Simulation summary

calcium platinum palladium boride (CaPt3PdB) (P6/mmm), neutral Pt antisite on the Pd site, 36-atom cell, from the pure elements; r²SCAN+SOC; defect formation energy: 0.01 eV
Zn3CdSSeTe2 (Amm2); DFT-HSE06; computed energy gap: 1.76 eV